Simulation summary

Compound, Theory, Remark, Result
Te migration in bulk Rh, RPBE, the same calculation in r2SCAN missed its lab check, "activation energy of diffusion, Ea, with any defect formation energy included 2.91 eV"
Al diffusion along the Σ19 (331)[1-10] symmetric tilt grain boundary in fcc Cu, r2SCAN, this method missed its lab check, "Ea along [1-10], with any defect formation energy included 1.25 eV; Ea along [11-6], with any defect formation energy included 1.31 eV; activation energy in the easiest direction minus the bulk value -0.63 eV; minimum Qgb plus segregation energy, relative to lattice diffusion -0.75 eV"